Calculated properties

formula	space group	case	method	remark	result	measured
CdS	P4_2/mnm, no. 136	-3.6% uniaxial strain along [110]	DD-r²SCANH+SOC	-	computed minimum vertical band gap 2.760 eV	unstrained CdS (wurtzite, P63mc): band gap = 2.5 eV
Sc2BaAs2	I4/mmm, no. 139	-	PBEsol	without LO-TO splitting	highest Γ-point phonon frequency 292 cm^-1	-
RhIrMo2	P4/mmm, no. 123	+2.4% biaxial strain in the (001) plane	PBEsol	-	average volume per atom 14.8 Å3/atom	-
zinc-blende HgSe	F-43m, no. 216	-1.5% uniaxial strain along [111]	N12	-	energy relative to the unstrained structure 1.231 meV atom⁻¹; σ_uniaxial (tensile > 0) -0.850 GPa	-
elpasolite LuLiCs2Cl6	-	-	PBEsol	without LO-TO splitting	highest Γ-point phonon frequency 285 cm^-1	-
ordered W0.4Mo0.6	I4/mmm, no. 139	-	N12	-	average volume per atom 15.6 Å3/atom	-
chalcopyrite GaCuTe2	-	-1.5% uniaxial strain along [110]	MACE-MPA-0+D3(BJ) (machine-learned potential)	-	average volume per atom 27.0 Å3/atom	-
sinoite (Si2N2O)	-	+1.6% biaxial strain in the (100) plane, other dimensions held	LDA	-	computed minimum vertical band gap 4.728 eV	-